Task: estimate the DFT-PBEsol result for trigonal BiCdCsBr6 (P312, No. 149) (remark: doubtful).
Answer: hole effective mass (harmonic mean over directions) 6.075 mₑ